Calculated properties

At the r2SCAN+rVV10 level, GaAlN2 in Pmc21 shows a theoretical density of 4.78 g cm⁻³, an energy above the lowest-energy combination of other phases of 3 meV/atom and a cohesive energy per atom of 5.28 eV/atom. According to r²SCAN, Co4RuBe20Al4Si in R3m has a theoretical density of 4.13 g cm⁻³, an energy above the lowest-energy combination of other phases of 1 meV/atom and a cohesive energy per atom of 4.34 eV/atom. According to r²SCAN, Pd2Be17 in P-6m2 has a theoretical density of 3.67 g cm⁻³, a cohesive energy per atom of 3.94 eV/atom and a density of states at the Fermi level of 0.181 per eV per atom. According to r²SCAN, Sn3GeTe4 in R3m has a theoretical density of 6.17 g cm⁻³, an energy above the lowest-energy combination of other phases of 20 meV/atom and a cohesive energy per atom of 3.04 eV/atom. According to PBEsol, SrHfTaVCo2RuSb4 in R3m has a theoretical density of 8.89 g cm⁻³ and an energy above the lowest-energy combination of other phases of 37 meV/atom. According to r²SCAN, Tc2OsC in P-6m2 has a theoretical density of 13.82 g cm⁻³, an energy above the lowest-energy combination of other phases of 14 meV/atom, a cohesive energy per atom of 7.13 eV/atom and a density of states at the Fermi level of 0.45 per eV per atom. At the r2SCAN+rVV10 level, Sr3PbSeS3 in P4/nmm shows a theoretical density of 4.83 g cm⁻³, an energy above the lowest-energy combination of other phases of 10 meV/atom and a cohesive energy per atom of 4.63 eV/atom. According to r2SCAN+D4, SiSe in Cmc2_1 has a theoretical density of 3.98 g cm⁻³ and an energy above the lowest-energy combination of other phases of 413 meV/atom. According to r²SCAN, Cs6Te in Fd-3m has a theoretical density of 1.64 g cm⁻³, an energy above the lowest-energy combination of other phases of 202 meV/atom and a cohesive energy per atom of 1.24 eV/atom. At the r²SCAN level, MgHfH4 in R-3m shows a theoretical density of 6.74 g cm⁻³, an energy above the lowest-energy combination of other phases of 12 meV/atom, a cohesive energy per atom of 3.33 eV/atom and a density of states at the Fermi level of 0.10 per eV per atom. At the r2SCAN+rVV10 level, K3VO4 in P2_13 shows a theoretical density of 2.80 g cm⁻³, an energy above the lowest-energy combination of other phases of 13 meV/atom and a cohesive energy per atom of 4.78 eV/atom. According to r²SCAN, CaBe2Ge2-type PrIr2Si2 has a theoretical density of 11.16 g cm⁻³, an energy above the lowest-energy combination of other phases of 25 meV/atom and a density of states at the Fermi level of 0.49 per eV per atom. According to r²SCAN, SrSnO2 in C2/c has a theoretical density of 5.80 g cm⁻³, an energy above the lowest-energy combination of other phases of 145 meV/atom and a cohesive energy per atom of 4.85 eV/atom. According to PBEsol, Cd3InS4 in I-42m has a theoretical density of 4.67 g cm⁻³ and a density of states at the Fermi level of 0.36 per eV per atom. According to r2SCAN+rVV10, NaSc2HfO2N2 in R-3m has a theoretical density of 6.36 g cm⁻³, an energy above the lowest-energy combination of other phases of 18 meV/atom, a cohesive energy per atom of 6.60 eV/atom and a density of states at the Fermi level of 0.11 per eV per atom. At the r²SCAN level, KBa11Ru4H24O3F in P4/m shows a theoretical density of 5.28 g cm⁻³, an energy above the lowest-energy combination of other phases of 36 meV/atom and a cohesive energy per atom of 3.61 eV/atom. According to r²SCAN, Fe6Co in R-3m has a theoretical density of 8.10 g cm⁻³, an energy above the lowest-energy combination of other phases of 8 meV/atom, a cohesive energy per atom of 4.74 eV/atom and a density of states at the Fermi level of 0.60 per eV per atom. At the r2SCAN+rVV10 level, NbRhGe in F-43m shows a theoretical density of 8.58 g cm⁻³, an energy above the lowest-energy combination of other phases of 34 meV/atom and a cohesive energy per atom of 6.21 eV/atom. At the r²SCAN level, NaSrTaWO6 in P4mm shows a theoretical density of 7.63 g cm⁻³, an energy above the lowest-energy combination of other phases of 83 meV/atom, a cohesive energy per atom of 6.33 eV/atom and a density of states at the Fermi level of 0.21 per eV per atom. According to r2SCAN+rVV10, (NO)(PF6) in P1 has a theoretical density of 2.85 g cm⁻³, an energy above the lowest-energy combination of other phases of -46 meV/atom and a cohesive energy per atom of 3.95 eV/atom. According to r²SCAN, Hf3TiNi2Pd2Ge4 in Cmm2 has a theoretical density of 9.64 g cm⁻³, an energy above the lowest-energy combination of other phases of 66 meV/atom and a cohesive energy per atom of 5.48 eV/atom. According to r2SCAN+rVV10, BaBi2 in Cmcm has a theoretical density of 8.37 g cm⁻³, an energy above the lowest-energy combination of other phases of 31 meV/atom, a cohesive energy per atom of 3.23 eV/atom and a density of states at the Fermi level of 0.24 per eV per atom. At the r²SCAN level, ScTiO2(BO3) in Cc shows a theoretical density of 3.75 g cm⁻³, an energy above the lowest-energy combination of other phases of 33 meV/atom and a cohesive energy per atom of 6.90 eV/atom. At the r²SCAN level, LiHf2Ta3P6 in P63/mcm shows a theoretical density of 9.08 g cm⁻³, an energy above the lowest-energy combination of other phases of 141 meV/atom, a cohesive energy per atom of 5.84 eV/atom and a density of states at the Fermi level of 0.09 per eV per atom.